DFT results

Crystal  Space group  System  Functional  Remark  Eigenvalue of A(²⁹Si) closest to zero [MHz]  Intermediate-magnitude principal value of the ²⁹Si hyperfine tensor [MHz]  Largest-magnitude principal component of A(²⁹Si) [MHz]
β-Si3N4  -  substitutional Re on the Si site, charge +1, spin 1, about Cs symmetry, nucleus: Si with 4 N at 1.71 to 1.74 Å, 3.01 Å from the atom with the most spin, mean of 2 alike  hybrid DFT (HSE06)  the isotropic part lacks core polarization  -8.71  -9.36  -12.6
diamond cubic Si  Fd-3m  Au on Si's site next to interstitial Cr, charge -1, spin 2, about Cs symmetry, nucleus: Si with 4 Si at 2.32 to 2.44 Å and 1 Cr at 2.49 Å, 2.49 Å from the atom with the most spin, mean of 2 alike  hybrid DFT (HSE06)  sensitive to the k-mesh; the isotropic part lacks core polarization  7.49  8.53  11.4
3C-SiC  F-43m, #216  substitutional Zn on the Si site, 3C polytype, charge +1, spin 3/2, about Td symmetry, nucleus: Si with 4 C at 1.87 to 1.89 Å, 1.87 Å from the atom with the most spin, mean of 12 alike  hybrid DFT (HSE06)  the isotropic part lacks core polarization  6.75  8.19  8.46
α-quartz SiO2  P3221  B on Si's site next to interstitial Na, charge +1, spin 1/2, about C1 symmetry, nucleus: Si with 4 O at 1.61 to 1.62 Å, 3.82 Å from the atom with the most spin  hybrid DFT (HSE06)  not fully relaxed; the isotropic part lacks core polarization  0.57  1.90  2.12
zinc-blende SiGe  F-43m  Fe on Si's site, an ordered alloy, charge 0, spin 2, about C3v symmetry, nucleus: Si with 4 Ge at 2.40 to 2.42 Å, 3.92 Å from the atom with the most spin, mean of 3 alike  hybrid DFT (HSE06)  the isotropic part lacks core polarization  -3.75  -4.21  -5.96